Simulation summary

Q: What does PET-MAD-S 1.6 (machine-learned potential) give for neutral carbon at an interstitial site in In5MgSe8 in I-4m2, #119 (28 atoms per supercell, pure elements as reference)?
A: The defect formation enthalpy ΔHf is 4.25 eV.

Q: What does r2SCAN+D3(BJ) give for a neutral antimony vacancy defect in SnLa4SbSe2 in P2/m, #10 (32 atoms per supercell, pure elements as reference) (remark: doubtful: it includes the strain energy of another functional's geometry)?
A: The defect formation enthalpy ΔHf is 4.05 eV.

Task: estimate the DD-r2SCANH result for a phosphorus substitutional on selenium (site 2 of 3) in Ba6SSe5 in C2/m, #12 (site fraction 1/15) (remark: doubtful).
Answer: calculated largest eigenvalue gap in the neighborhood of the Fermi level 2.021 eV

Task: estimate the DFT (PBEsol) result for the (100) face of IrZrSi in Pnma, #62 (slab thickness = 6.5 Å).
Answer: surface energy per unit area 2.72 J m-2